Calculated properties

vdW-DF-C09 predicts that BaHf2O6Sr (space group #44) (at 5 GPa) has a calculated band gap of 3.90 eV.